Simulation summary

| Compound | Symmetry | Functional | Result |
|---|---|---|---|
| BaCaPd2In2 | P-3m1 | r2SCAN | density of electronic states at εF 0.64 per eV per atom |
| EuNiIn4 | Cmcm | r2SCAN | ⟨V_Bader⟩(Eu) 21.1 Å3; ⟨V_Bader⟩(Ni) 16.7 Å3; ⟨V_Bader⟩(In) 24.6 Å3 |